* SiGeC2 in P-4m2, (100) surface, 4.7 Å film, hydrogen-capped: HSE06@PBE computed energy gap 3.70 eV
* hexagonal WSi₂, (0001) surface plane, thickness t = 4.4 Å: MS2 computed energy gap 0.00 eV; vs experimental value: WSi2 (hexagonal, P6222): band gap = 0.4 eV (film, resistivity vs temperature)
* alpha-AlH₃, (11-20) surface plane, thickness t = 9.0 Å: PBE+D3 IP 6.60 eV
* Hf3Zr2S5Te5 in P3m1, I substituting for Te (site 3 of 5), 6.67% I: PBE+D3(BJ) density of states within about 0.4 eV of the Fermi energy 0.282 states/eV per atom